First-principles data

Crystal; Symmetry; System; Method; Remark; Result
MoOF(ads) → MoF(ads) + O(ads) on the Mo(321) surface; -; -; harmonic transition-state theory on r²SCAN+rVV10//rev-vdW-DF2; the same calculation in rev-vdW-DF2 missed its lab check on barriers; "log10 of the rate constant of the forward reaction in s⁻¹ at 200 °C 6.8; log10 of the rate constant of the forward reaction in s⁻¹ at 300 °C 8.0; log10 of the rate constant of the forward reaction in s⁻¹ at 400 °C 8.9; log₁₀(k_−1/s⁻¹), reverse step, per site with θ = 1 for each reacting adsorbate, T = 300 °C 6.7"
3R-MoS2; R3m; Ge on S's site, on the 3a site with 3 Mo neighbours at a mean 2.40 Å; HSE06 hybrid DFT; not converged with the cell's size; "acceptor ionization energy (−/0) 0.13 eV; (−/0) CTL below the CBM 1.21 eV"
SiH4 on clean monoclinic HfO2(001); -; coverage 0.95 per nm², reacted: split into SiH3 (on Hf and O) and H (on Hf), 1 Si-H bond opened; rev-vdW-DF2//r²SCAN+rVV10; "not checked against measurements; the surface is metastable, as it has a lower form; other products may be lower"; reactive adsorption energy from the gas (negative if exothermic) -1.61 eV
amorphous Ta2O5; -; reaction Ta-O + H2O → Ta-OH + H-O of one molecule with one Ta-O bond, at one 1.81 Å bond picked as typical, with the attacked Ta bonded to 5 O, and the leaving O to 2 Ta at an angle of 141° to the bond, at the transition state; r²SCAN+rVV10; "a learned potential made the glass; the attacked bond doesn't fully break"; "partial-Hessian imaginary frequency (remaining host atoms fixed) 417 cm^-1; r(Ta_attacked–O_leaving) 1.97 Å; Ta(attacked)–O(molecule) distance 2.12 Å; interatomic distance between the reacting molecule's O and the migrating H 1.32 Å; O···H distance (leaving atom to transferred atom) 1.12 Å"
amorphous In-Ga oxide (In:Ga = 1:5); -; "O atom (bonded to 3 Ga; 2.81 Å from the defect) (the lower in coupling of 2 such) at interstitial H (charge +1; as a hydroxyl; nearest metals Ga at 2.5 Å, Ga at 2.5 Å, Ga at 2.7 Å, Ga at 2.8 Å and Ga at 3.1 Å)"; HSE06 on r²SCAN geometries; "such values missed their lab check; a learned potential made the glass"; ¹⁷O quadrupolar coupling constant C_Q 6.00 MHz
Si(NHSiH3)(NH2)2-NHSiH3 + H2O reaction in aqueous solution (Si–N cleavage, silicon nitride cluster model); -; +3 explicit H2O, pure H2O, associative; ωB97M-V/SMD//B3LYP-D4; "this method missed its lab check; in ωB97M-V/SMD it lies below a neighboring minimum, so is no barrier from that side"; "relative Gibbs energy of the third transition state (hydrogen transfer, 25 °C, separated reactants = 0) 32.6 kJ mol⁻¹; relative Gibbs energy of TS4 (Si-N bond breaking, 25 °C, separated reactants set to zero) 16.2 kJ mol⁻¹"
Janus 2H WSSe monolayer (no substrate) with substitutional P_S; -; -; r²SCAN+rVV10; not checked against measurements; formation energy when neutral (from black P and α-S) 2.01 eV
amorphous In-Ga-Zn oxide (In:Ga:Zn = 1:2:1); -; "O atom (bonded to 1 In and 2 Ga; 3.00 Å from the defect) at interstitial H (charge +1; as a hydroxyl; nearest metals Ga at 2.3 Å, Zn at 2.4 Å, Ga at 2.5 Å, Zn at 2.7 Å and Ga at 2.9 Å)"; HSE06 on r²SCAN geometries; "such values missed their lab check; a learned potential made the glass"; ¹⁷O quadrupolar coupling constant C_Q 5.87 MHz
monoclinic zirconia; -; Ti_Zr, charge +1, spin 1/2, about C1 symmetry, nucleus: O with 3 Zr at 2.03 to 2.21 Å, 2.78 Å from the atom with the most spin; HSE06 hybrid DFT; a lower, rearranged state exists; "isotropic hyperfine parameter a for ¹⁷O -6.67 MHz; ¹⁷O dipolar hyperfine coupling T (A∥ = a_iso + 2T) -6.38 MHz; e²qQ/h for ¹⁷O -1.21 MHz; asymmetry parameter of the electric-field-gradient (EFG) tensor 0.82; local spin population from Voronoi analysis 0.035 electrons; Ns↑ − Ns↓ in the atom's PAW sphere 0.001 electrons"
zinc-blende GaP; F-43m; B on P's site, charge -2, no free-carrier scattering, 1e20 defects/cm³; HSE06 (partly with r²SCAN force constants) + T-matrix and Boltzmann transport; "the same calculation in r2SCAN missed its lab check on dopants that give free carriers; the defect's scattering is probably a little low"; "relative lowering of the 300 K lattice thermal conductivity 22 %; increase in inverse thermal conductivity at 300 K 2.5 m K/kW"
CH3CHCHC(CH3)O(ads) → CH3CCHC(CH3)O(ads) + H(ads) on RhAl(110) with mixed Al/Rh termination; -; -; optB88-vdW//rev-vdW-DF2; the same calculation in rev-vdW-DF2 missed its lab check; "activation barrier relative to the adsorbed reactant 0.92 eV; transition-state energy referenced to the vapor-phase reactant -0.80 eV"
α-quartz silica; #154; Zr_Si-Na_i complex, charge +1, atom: O with 1 Si at 1.62 Å, 1 Zr at 1.98 Å and 1 Na at 2.37 Å, 2.0 Å from the defect; r2SCAN meta-GGA; -; "QTAIM atomic charge of O in the ground state -1.49 e; defect-induced change in the Bader charge on oxygen 0.14 e"
W(110) with 0.9×10¹⁴ cm⁻² Br adsorbed on the terrace; -; etch step *W + *Br → WBr(g) (the W is an adatom, and takes Br from the terrace), 1.13 nm² surface cell; rev-vdW-DF2//r²SCAN+rVV10; not checked against measurements; "reaction energy with the products still adsorbed 0.33 eV; reaction energy to the adsorbed product in its most stable configuration found 0.20 eV"
carbon; #227; Tl substituting for C at an intrinsic stacking fault (ISF) on (111), in the q = -1 charge state; HSE06 on r²SCAN geometries (VASP); not checked against measurements; ΔE_seg (site adjacent to the fault plane, nearest position, negative = segregation favored) -1.070 eV
rutile TiO2 with 1 Ba for Ti and 1 O vacancy in 8 formula units; -; lowest arrangement found, stress-free, space group Cm, the ideal rutile cell's axes a ≤ b; r²SCAN+rVV10; "not checked against measurements; the rutile cell is partly reconstructed"; "lattice parameter a 5.034 Å; lattice constant b 5.034 Å; lattice constant c 2.991 Å; V per formula unit 37.00 Å³; maximum deviation from 90° of the angles between lattice vectors 12.3 degrees"
perovskite (SrHfO3)_8 containing 1 Hf-site Y and 1 O-site F; -; lowest-energy configuration found, zero stress, space group P1, pseudocubic axes with a ≤ b ≤ c; DFT-LDA; not checked against measurements; "lattice parameter a 4.053 Å; lattice constant b 4.059 Å; lattice constant c 4.060 Å; V per formula unit 66.79 Å³; mean octahedron–anion–octahedron bond angle 153.9 degrees; maximum deviation from 90° of the angles between lattice vectors 0.6 degrees"